First-principles data

r2SCAN+rVV10 with HSE06 band edges run on Bi(0001)/TiO2-ended cubic perovskite-structured SrTiO3(001) stack finished: n-type Schottky barrier height = 0.812 eV
r2SCAN+rVV10 with HSE06 band edges run on cubic CoGa(110) contact to rock-salt MgO(100) (remark: this method failed a lab check: a barrier's change between two metals on one substrate) finished: n-type Schottky barrier height = 3.85 eV, p-type Schottky barrier height = 2.84 eV
r2SCAN+rVV10 with HSE06 band edges run on bcc Nb(110) contact to trirutile Bi2MgO6(100) (remark: this method failed a lab check: a barrier's change between two metals on one substrate) finished: n-type Schottky barrier height = -1.06 eV, p-type Schottky barrier height = 2.13 eV
r2SCAN+rVV10 with HSE06 band edges run on hexagonal Ti(10-10) contact to cubic LiI(100) (remark: this method failed a lab check: a barrier's change between two metals on one substrate) finished: n-type Schottky barrier height = 1.44 eV, p-type Schottky barrier height = 3.52 eV
r2SCAN+rVV10 with HSE06 band edges run on P4/mmm PdHg(101) on Pbca HfO2(010) (remark: this method failed a lab check: a barrier's change between two metals on one substrate) finished: n-type Schottky barrier height = 1.94 eV, p-type Schottky barrier height = 4.07 eV
r2SCAN+rVV10 with HSE06 band edges run on Mo(110)/fluorite-structured CaF2(111) stack finished: n-type Schottky barrier height = 3.24 eV
r2SCAN+rVV10 with HSE06 band edges run on 1L MoSe2 in contact with Ag(100) (remark: this method failed a lab check: a barrier's change between two contacts, against spectra) finished: n-type Schottky barrier height = 0.521 eV, p-type Schottky barrier height = 1.28 eV
r2SCAN with hybrid band edges run on a-BaO on a 4H-SiC substrate (remark: a learned potential made the glass; this method failed a lab check: barrier for electrons) finished: band offset CBM(insulator) − CBM(semiconductor) = -0.104 eV
r2SCAN+rVV10 with HSE06 band edges run on orthorhombic Zr3AlN(001) contact to cubic PtP2(110) (remark: this method failed a lab check: a barrier's change between two metals on one substrate) finished: n-type Schottky barrier height = 1.05 eV, p-type Schottky barrier height = 0.708 eV
r2SCAN+rVV10 with HSE06 band edges run on cubic NbN(100) contact to rhombohedral Al2O3(01-12) (remark: this method failed a lab check: a barrier's change between two metals on one substrate) finished: n-type Schottky barrier height = 3.59 eV, p-type Schottky barrier height = 4.60 eV
r2SCAN+rVV10 with HSE06 band edges run on cubic RuAl(100) contact to rocksaline MgMoN2(10-12) (remark: this method failed a lab check: a barrier's change between two metals on one substrate) finished: n-type Schottky barrier height = 1.26 eV, p-type Schottky barrier height = 0.0239 eV
r2SCAN+rVV10 with HSE06 band edges run on Ir(001)/monoclinic tungsten trioxide-structured WO3(−101) stack finished: n-type Schottky barrier height = 0.0632 eV